DFT results

| crystal | symmetry | case | method | remark | result | expt. |
|---|---|---|---|---|---|---|
| Mg2ScBiO6 | No. 146 | - | MACE-MPA-0 (machine-learned potential) | - | lowest zone-center optical phonon frequency (negative if imaginary) 173.7 cm⁻¹ | - |
| Ni3AlZn2Ga | No. 12 | -2.4% biaxial strain parallel to (010) | DFT-r2SCAN | - | longest Zn bond length in the first coordination shell 2.456 Å; perpendicular strain ε_⊥ along the (010) normal 1.743 % | - |
| MoIr2Co | No. 40 | under uniaxial strain of +2% in the [100] direction | DFT-r2SCAN | - | magnetic moment per atom 0.34 Bohr magnetons per atom | - |
| Na2LaBiSe4 | No. 10 | - | PET-MAD-S 1.6 (machine-learned potential) | - | G_VRH 22.26 GPa; aggregate Young's modulus Y (VRH) 55.09 GPa; ν (Hill average) 0.237; aggregate compressional wave velocity V_P 3.488 km/s; polycrystalline shear wave velocity 2.047 km/s; θ_D from elastic constants 223.2 K | - |
| V6MoFe | Cmmm | - | DFT-r2SCAN | - | volumetric mass density 7.287 g cm⁻³; avg. NN distance r_NN 2.542 Å; lattice constant a 5.926 Å; lattice parameter b 8.488 Å; c 4.144 Å; shortest interatomic distance involving Mo 2.568 Å | - |
| La2SbSe | No. 166 | - | DFT-r2SCAN | - | volumetric mass density 6.249 g cm⁻³; avg. NN distance r_NN 3.148 Å | - |
| Co5In2Ni | No. 160 | ε_biax = +2% in the (10-10) plane, all other strains zero | PET-OMat-S (machine-learned potential) | - | energy difference ΔE with respect to the unstrained lattice 9.648 meV/atom; direction-averaged in-plane stress σ_ip (positive for tension) 5.276 GPa | - |
| zinc telluride (ZnTe) | No. 129 | - | DFT (LDA) | - | calculated lowest direct bandgap 0.166 eV | ZnTe (F-43m): band gap = 2.3 eV (300 K) |
| NbPt4Se8Te2 | No. 156 | - | HSE06+D3(BJ) | doubtful: it includes the strain energy of another functional's geometry | formation energy per atom -0.41 eV/atom | - |
| WFe2Ni5 | No. 139 | - | DFT-PBEsol | - | average DOS within approximately ±0.2 eV of the Fermi level 0.918 states/eV per atom; electron spin polarization in an energy window around E_F -67.43 %; G_VRH 107.9 GPa; aggregate Young's modulus Y (VRH) 281.3 GPa; elastic modulus C11 405.0 GPa; elastic modulus C12 117.5 GPa | - |
| AgCuHgSiSe4 | No. 82 | - | DFT-r2SCAN | - | formation energy per atom -0.33 eV/atom | - |
| Ba2BiPO6 | No. 225 | - | rMS-RPBEl | doubtful | electron band mass 0.40 m0 | - |
| GaSb | P2/m | on the lattice of GaBi | WC | - | average DOS within approximately ±0.2 eV of the Fermi level 0.494 states/eV per atom; average band velocity magnitude at E_F 9.688 10⁵ m/s | - |
| B3 beryllium telluride | - | shear strain of +2.25% between the [110] and [001] directions | DFT-HSE06 | - | avg. NN distance r_NN 2.424 Å; shortest bond length from Te to its first coordination sphere 2.424 Å; longest Te bond length in the first coordination shell 2.452 Å | - |
| MnZnGa4O8 | F-43m | +2% biaxial strain in the (111) plane | mBJ | - | maximum site-projected spin moment 4.497 μ_B | - |
| P4S9 | P21/c | +2% uniaxial strain along [100] | rVV10 | doubtful | m_h* (harmonic average over directions) 3.488 m0 | - |